Al6C3N2 (R-3m), Sn-for-Al substitution (next to 1 C and 3 N), 1 in 24 by r2SCAN+D3(BJ) (remark: doubtful) -> net spin magnetic moment per cell 0.120 μB, maximum local spin moment 0.002 μB
Fe2TiBa3O9 (P-3m1), neutral Li at an interstitial site, 30-atom cell by SCAN+rVV10 -> net spin magnetic moment per cell 17 μB, maximum local spin moment 3.570 μB
CoY7I12 (R-3), neutral Y vacancy (6-fold site), 40-atom cell by DFT (PBEsol) -> net spin magnetic moment per cell 3 μB, maximum local spin moment 0.097 μB
AuKI4 (P21/c), neutral K vacancy, 24-atom cell by r2SCAN+rVV10 -> net spin magnetic moment per cell 1 μB, maximum local spin moment 0.132 μB
Mg2SiO4 (Cmc21), Zr-for-Mg substitution (4-fold site), 1 in 12 by DFT (PBEsol) (remark: doubtful: the moment doesn't fit the electron count, so bands are partly filled on this k-mesh) -> net spin magnetic moment per cell 1.708 μB, maximum local spin moment 0.745 μB
AgNaC2N2 (R-3m), Hg-for-Ag substitution, 1 in 4 by DFT (r2SCAN) (remark: doubtful: the moment doesn't fit the electron count, so bands are partly filled on this k-mesh) -> net spin magnetic moment per cell 0.555 μB, maximum local spin moment 0.020 μB
InYO3 (P63cm), Ba-for-Y substitution (site 2 of 2), 1 in 6 by TASK -> net spin magnetic moment per cell 1 μB, maximum local spin moment 0.096 μB
Fr2HCl (R-3m), Ba-for-Fr substitution, 1 in 14 by MVS (remark: doubtful: the moment doesn't fit the electron count, so bands are partly filled on this k-mesh) -> net spin magnetic moment per cell 0.740 μB, maximum local spin moment 0.020 μB